formula & space group & functional & result \\
\hline
Ga2AlBP4 & R3m, no. 160 & HSE12s & theoretical lowest direct bandgap 1.656 eV \\
PdSnSb2 & Cmmm, no. 65 & HSE06 & ΔH_f -0.20 eV per atom \\
Cs2SnSb2 & Ibam, no. 72 & PBEsol & average volume per atom 45.8 Å³/atom \\
CsNa2CuS2 & I4/mmm, no. 139 & r2SCAN & average volume per atom 27.8 Å³/atom \\